Calculated properties

- bcc Mo(110) / 3 atomic planes of N-terminated rock-salt TiN(111) / fcc Cu(111) junction, bottom/middle/top, surface cell ratio 10:9:12, ε$_{max}$ = 1.9%, in-plane rotation of close-packed rows between adjacent crystals 0° (lower interface), 29° (upper interface): DFT (r2SCAN) (remark: an idealized interface) interface spacing between TiN and the top Cu 1.76 angstrom, shortest N–Cu interatomic distance at the upper Cu/TiN interface 1.94 angstrom, shortest Ti–Cu interatomic distance at the upper Cu/TiN interface 2.81 angstrom
- the bcc Mo(110) / 4 atomic planes of bcc Ta(110) / hcp Ru(0001) junction, listed from the bottom up, matched at 5:5:6 surface cells, strained by up to 2.6%, each crystal's close-packed rows turned from the last one's by 0° then 19°: DFT (r2SCAN) (remark: an idealized interface) plane-to-plane distance from the topmost tantalum layer to the first ruthenium layer above it 2.33 angstrom, smallest Ta–Ru nearest-neighbor distance at the interface with the upper Ru 2.51 angstrom
- fcc Cu(111) / D023 Al3Zr(114) junction, stacking from bottom to top, 22:2 coincidence cell, strain ≤ 2.1%, close-packed rows rotated by 7° from one crystal to the next: DFT (r2SCAN) (remark: an idealized interface) interplanar distance across the Cu/Al$_{3}$Zr interface (Cu lower, Al$_{3}$Zr upper) 2.21 angstrom, d$_{min}$(Cu–Al) across the lower Cu/upper Al$_{3}$Zr interface 2.38 angstrom, d$_{min}$(Cu–Zr) across the lower Cu/upper Al$_{3}$Zr interface 2.55 angstrom
- the bcc Mo(110) / 4 atomic planes of bcc W(110) / bcc Mo(110) junction, listed from the bottom up, strained by up to 0.4%, close-packed rows parallel: DFT (r2SCAN) (remark: an idealized interface) plane-to-plane distance from the topmost tungsten layer to the first molybdenum layer above it 2.24 angstrom, smallest W–Mo nearest-neighbor distance at the interface with the upper Mo 2.74 angstrom